{"compound": "clean Ru(0001) vs. amorphous HfO₂ with 6.7 OH/nm²", "system": "initial uptake of tetrakis(dimethylamido)hafnium after the inhibitor N,N-dimethylaniline (100 Pa; a layer with a one-molecule gap in each cell wherever it stays), gas-phase precursor at a pressure of 10 Pa", "method": "transition-state theory on r²SCAN+rVV10 (no better than guessing on published processes)", "remark": "this method missed its lab check on sticking probabilities; first steps on ideal surfaces, not a film's selectivity; one patch of a glass that a learned potential made; this approach missed its lab check on selectivity; uptake on Ru(0001) may be too high", "log10 of the Ru(0001)/HfO₂ uptake rate ratio at 150 °C": 0.0, "log10 of the Ru(0001)/HfO₂ uptake rate ratio at 250 °C": 0.0, "log10 of the Ru(0001)/HfO₂ uptake rate ratio at 350 °C": 0.0}